First-principles data

1. methylated amorphous SiO2 as a model for SiOCH, with 2.8 Si–CH3 nm⁻² and 1.4 OH nm⁻², reaction Ru(acac)2(CO)2 → Ru(acac)2(CO)* + CO (Ru(acac)2(CO)2 = bis(acetylacetonato)dicarbonylruthenium) at a full inhibitor layer of (dimethylamino)trimethylsilane (bound by SiMe3(NMe2) + H* → SiC3H9* + C2H7N; 0.7 per nm²), A = 1.45 nm², P = 10 Pa: transition-state theory on optB88-vdW//r²SCAN+rVV10 (remark: not checked against measurements; one patch of a glass that a learned potential made; the slab may have a lower form; with estimated vibrations) log10 of the net rate per site in s⁻¹ at 150 °C, ignoring competing reactions -13.9, log10 of the net rate per site in s⁻¹ at 250 °C, ignoring competing reactions -11.7, log10 of the net rate per site in s⁻¹ at 350 °C, ignoring competing reactions -10.3
2. B-site Si substitutional in a freestanding hexagonal BN sheet: r²SCAN+rVV10 (remark: depends on the cell's size; not checked against measurements) formation energy when neutral (from diamond-structure Si and α-B) 2.94 eV
3. W(110) with 3.5 Cl per nm² on its terrace, etch step *WCl4 + *Cl → WCl5(g) (the W is an adatom, and takes Cl from the terrace), 1.13 nm² cell: RPBE//r²SCAN+rVV10 (remark: not checked against measurements) reaction energy excluding product desorption 0.50 eV, ΔE_rxn with the product adsorbed in its lowest-energy form found 0.29 eV
4. the gas-phase ion-pair formation e⁻ + CoCl2(NMe3) → CoCl(NMe3)⁺ + Cl⁻ + e⁻: r²SCAN-D4//ωB97X-D3(BJ) (remark: not checked against measurements) thermodynamic energy threshold E_thr at 0 K 7.26 eV
5. gas-phase reaction BCl2(OSiMe3) → BCl2 + OSiMe3: a collision-limit estimate on ωB97M(2)//PBE0-D3(BJ) (remark: not checked against measurements) log10 of the upper-bound first-order rate constant (s⁻¹) in the high-pressure limit at 200 °C -50.4, log10 of the upper-bound first-order rate constant (s⁻¹) in the high-pressure limit at 300 °C -38.1, log10 of the upper-bound first-order rate constant (s⁻¹) in the high-pressure limit at 400 °C -29.5
6. Cu [Fm-3m], B-P pair (interstitial B and P on Cu's site), 108-site supercell: PBEsol on rescaled r²SCAN geometries (remark: not checked against measurements; the lone B has another site of nearly the same energy; only an order of magnitude, with no vibrational entropy) log10 of the equilibrium association constant K = [XY]/([X][Y]) in dilute solution at 100 °C (pair and free-solute concentrations per host atom) 6.2, log10 of the equilibrium association constant K = [XY]/([X][Y]) in dilute solution at 400 °C (pair and free-solute concentrations per host atom) 3.8
7. TiSi2(001) (Strukturbericht C54, clean surface), Cl atom (bonded to Si; Cl-Si 2.09 Å) of intact adsorbed Si2Cl6, surface coverage 0.64 nm⁻²: PBEsol ΔSCF on r²SCAN+rVV10 geometries (remark: not checked against measurements; the thin slab distorts; the surface is metastable, as it has a lower form; partly dissociated, with a bond stretched by over 18%; at best metastable, as a reacted form is lower; a bond of the surface opens) Cl 2p3/2 binding energy plus the adsorbate-free surface's work function minus the 2p3/2 binding energy of Cl bonded to Si in gaseous Si2Cl6 -3.52 eV
8. Ta [Im-3m], compression ∥ [100], all other σij = 0: RPBE σ_true (compression positive) at compressive strain ε = 0.8% 1.03 GPa, σ_true (compression positive) at compressive strain ε = 2% 2.69 GPa, σ_true (compression positive) at compressive strain ε = 4% 5.40 GPa, σ_true (compression positive) at compressive strain ε = 5% 6.48 GPa, σ_true (compression positive) at compressive strain ε = 5.5% 6.79 GPa, σ_true (compression positive) at compressive strain ε = 6% 6.80 GPa
9. otherwise clean Ge(001)-2×1 with an in-plane strain of +1.5%, reaction H* + H* → H2(g) (recombinative desorption) at neighbouring atoms of two dimers in one row (Ge-H and Ge-H), surface cell area 2.64 nm²: r²SCAN+rVV10 ΔE_ZPE of activation -0.12 eV, ΔE_ZPE of the reaction, with the products at infinite separation -0.13 eV
10. Y-doped wurtzite GaN with Y on 8.33% of cation sites, film orientation (0001), biaxial strain +3%, one Ga44Y4N48 SQS, switching path: uniform, via layered hexagonal: r²SCAN+rVV10 cell volume per cation at the saddle point 22.99 Å^3, c/a ratio in the transition-state geometry 1.440, calculated bandgap (at the transition state) 1.85 eV
11. OH-terminated wz-CoO(0001), 5.7 bridge-bonded OH per nm², a model for cobalt's native oxide, reaction O-H* + Hf(OiPr)4 → O-Hf(OiPr)3* + iPrOH (Hf(OiPr)4 = tetraisopropoxohafnium), A = 1.40 nm², P = 10 Pa: transition-state theory on rev-vdW-DF2//r²SCAN+rVV10 (remark: this method missed its lab check on sticking probabilities; includes a rearrangement of the surface; this method nearly closes the oxide's gap) log10 of the net rate per site in s⁻¹ at 150 °C, ignoring competing reactions 4.1, log10 of the net rate per site in s⁻¹ at 250 °C, ignoring competing reactions 4.1, log10 of the net rate per site in s⁻¹ at 350 °C, ignoring competing reactions 4.0, log10 of the net rate per site in s⁻¹ at 450 °C, ignoring competing reactions 4.0
12. Si(100)-(2×1), with one H on each dimer atom, band of the antisymmetric Si-O stretch of O bonded to C and Si (mixed with the skeletal bend at Si bonded to C, two O and Si; one mode per cell) at the reacting site after the step Si-H* + Si(nPr)(OMe)3 → Si-Si(nPr)(OMe)2* + MeOH, 1.2 nm² cell: rev-vdW-DF2 (remark: the product may have lower forms) bond length averaged over the stretching bonds 1.663 Å
13. elementary step CHCHC(C)O* + O* → CCHC(C)O* + OH* on Mo(321): rev-vdW-DF2 (remark: this method missed its lab check) activation energy Ea (reference: reactants adsorbed separately) 1.26 eV
14. perovskite SrTiO3 with 2 substitutional In_Ti and 1 V_O in 8 formula units, stress-free P1 structure, lowest-energy arrangement identified: r²SCAN+rVV10 (remark: not checked against measurements) VBM O fraction 0.97, normalised weight w_Ti at the conduction band edge 0.94
15. conversion of [Zr(OH)4(H2O)2] to [ZrF(OH)3(H2O)2] in water with uptake of HF and release of H2O: ωB97M-V/C-PCM//B3LYP-D4 with no outer waters (remark: not checked against measurements, and ωB97M-V/SMD's mean absolute error on binding constants is 8.1 log units) log_10 K (25 °C) 11.3
16. Pt [Fm-3m], substrate-free layer, 0.68 nm thick, parallel to the (111) plane, thickness 3 ML, temperature 300 K, current direction [10-1], resolved by atomic-sphere weights: GGA-PBEsol G_layer/G_total (ballistic, layer 1 from the top) 31.5 %, G_layer/G_total (ballistic, layer 2 from the top) 37.1 %